First-principles data

Formula & Symmetry & Case & Functional & Calculated energy gap [eV] \\
\hline
tetragonal Fr2RbH3 & I4/mmm & (100)-plane biaxial strain: -2% & HSEsol+SOC & 2.81 \\